At the r2SCAN level, an O atom (bonded to 1 In and 3 Zn; 3.18 Å from the defect) at an O vacancy (charge 0; the missing O was bonded to 2 In and 2 Zn; nearest metals Zn at 1.7 Å, In at 1.8 Å, In at 2.1 Å, Zn at 2.9 Å and Zn at 3.5 Å) in amorphous ternary oxide containing indium and zinc in a mole ratio of 1 to 2 (remark: not checked against measurements; a learned potential made the glass; it may ionize in a larger cell; with the core hole its sign may differ) shows an initial-state O 1s binding-energy shift (relative to its element's mean in the defect-free film) of -0.46 eV and an initial-state O 1s binding-energy shift (relative to the same atom without the defect) of -0.18 eV.
According to r2SCAN + T-matrix and Boltzmann transport, Se on Ge's site in zinc-blende GeSi in F-43m (ordered model, charge +1, 1 unpaired electron, no free-carrier scattering, 1e20 defects/cm³, 300 K, relaxation-time approximation) (remark: this method missed its lab check on dopants that give free carriers; leaves out scattering by the defect's spin or reorientation; the real, disordered material conducts heat much less well) has a phonon frequency (below which 50% of the heat is carried) of 1.4 THz and a phonon mean free path (below which 50% of the heat is carried) of 360 nm.
According to r2SCAN, a free-standing wire, 1.06 nm across and running along [0001], of WC (tungsten carbide) in P-6m2, No. 187 (24 atoms per repeat, as W12C12) (remark: magnetic here, unlike the bulk, perhaps spuriously; functionals differ widely on its moments) has a largest atomic magnetic moment of 0.21 μB, a lowest atomic magnetic moment (negative if opposed to the largest) of -0.20 μB and a net sum of the atomic magnetic moments (per 24-atom cell) of 0.04 μB.
At the PBEsol level, a 5-atom Pd cluster on bare β-Mo$_{2}$N(001) (lowest flat-lying form) shows a shortest Pd-Pd distance within the cluster of 2.80 Å, a shortest distance to a surface N atom of 2.10 Å, a net Bader charge on the cluster of -1.99 e, a net Hirshfeld spin moment on the cluster of 0.0 μB and an adhesion energy against the free cluster frozen in this shape (positive if bound) of 16.87 eV.
At the r2SCAN+rVV10 level, SiMe4 adsorbed on bare AlN(10-10) (coverage 1.08 per nm², intact) (remark: at best metastable, as a reacted form is lower in r2SCAN+rVV10) shows a deformation energy of the surface of 0.08 eV, a deformation energy of the adsorbate of 0.17 eV, an interaction energy of the deformed adsorbate and surface of -1.23 eV and a nonlocal dispersion term of the adsorption energy of -0.39 eV.
At the r2SCAN+rVV10 level, a shorted capacitor of wurtzite AlN (0001) between Al-ended CoAl(001) electrodes (8 cation planes thick, CsCl-type CoAl strained to fit the film, abrupt single-domain model, planes counted from the interface that the polarization points away from) (remark: not checked against measurements) shows a density of states at the Fermi level in cation plane 7 of 0.0019 per eV per cation and a density of states at the Fermi level in cation plane 8 of 0.023 per eV per cation.
According to transition-state theory on PBE0-D3(BJ), the gas-phase reaction Hf(NHMe)(OMe)3 → HfH(OMe)3 + HN=CH2 (remark: not checked against measurements; the saddle lies below the separated products) has a log10 of the high-pressure rate constant in s⁻¹ (200 °C) of -8.5, a log10 of the high-pressure rate constant in s⁻¹ (300 °C) of -4.8 and a log10 of the high-pressure rate constant in s⁻¹ (400 °C) of -2.2.
At the r2SCAN + harmonic transition-state theory level, a trivalent silicon defect (neighbors: 2 Ge + 1 O) near the interface of Si-lattice-matched strained Si$_{0.75}$Ge$_{0.25}$(001) with a HfO$_{2}$-on-SiO$_{2}$ dielectric (0.4 Å into the Si0.75Ge0.25 from interface 4, the lower (001) face of Si0.75Ge0.25 against SiO2, total charge -1, reaction: Si-H → bare Si + H in a nearby bond) (remark: one path at one site in one model; the bonds that change differ from those named; only H's modes are counted; no tunnelling; the same calculation in HSE06 missed its lab check) shows a kinetic isotope effect on the reverse rate, hydrogen over deuterium (at 125 °C) of 2.7 and a kinetic isotope effect on the reverse rate, hydrogen over deuterium (at 400 °C) of 1.9.